Computed values

Task: estimate the r²SCAN+rVV10 result for an In monomer on Ta(100).
Answer: nearest-neighbor Ta distance at the saddle point of the minimum-barrier hop 2.81 Å, adatom height at the transition state of the easiest hop, relative to the clean surface's outermost atom 2.09 Å, Bader charge at the transition state for the most favourable hop -0.20 e and adatom spin moment magnitude (Hirshfeld) at the lowest-barrier hopping saddle point 0.00 μ_B